Calculated properties

| Compound | Case | Method | Remark | Electron capture cross section by direct multiphonon emission at 300 K for the defect in charge state -1 [cm²] |
|---|---|---|---|---|
| monoclinic hafnium dioxide | zirconium atom occupying a hafnium lattice site next to an oxygen vacancy, O sublattice position coordinated by 4 Hf atoms, mean separation 2.20 Å, total spin magnetization 1 μB (charge state -1), 0 μB (charge state -2) | DD-r²SCAN + one-dimensional multiphonon theory with HSE06 coupling | the spin is unsure; such values missed their lab check badly, and real capture can be far faster | 1.6e-16 |